- gaseous Ti(NEt2)2, name: bis(diethylamido)titanium: binary-encounter-Bethe (BEB) theory on Hartree-Fock orbitals with an ωB97M-V threshold (remark: not checked against measurements; Hartree-Fock's electronic state may differ from DFT's) total ionization cross section at an incident electron energy of 8 eV 0.417 Å², total ionization cross section at an incident electron energy of 10 eV 1.12 Å², total ionization cross section at an incident electron energy of 12 eV 2.11 Å², total ionization cross section at an incident electron energy of 15 eV 4.66 Å², total ionization cross section at an incident electron energy of 20 eV 11.0 Å², total ionization cross section at an incident electron energy of 30 eV 20.4 Å²